harmonic transition-state theory on rev-vdW-DF2 run on elementary step cyclo[CCH(O)CHCHCHCH2]* → cyclo[CCH(O)CHCHCHCH]* + H* on the Rh(211) surface (remark: this method missed its lab check on barriers) finished: decadic logarithm of the forward rate coefficient in s⁻¹ at 200 °C = 7.1, decadic logarithm of the forward rate coefficient in s⁻¹ at 300 °C = 8.2, decadic logarithm of the forward rate coefficient in s⁻¹ at 400 °C = 9.0, 300 °C reverse rate constant per site at unit coverages, log10(k/s⁻¹) = 4.2
PBE0-D3(BJ)//ωB97X-D3(BJ) run on formation of the (CF3)2CFCO⁺/C2F5⁻ ion pair in electron collisions with free C6F12O molecules, parent molecule: perfluoro(2-methyl-3-pentanone) (remark: not checked against measurements) finished: 0 K thermochemical limit for the reaction = 10.00 eV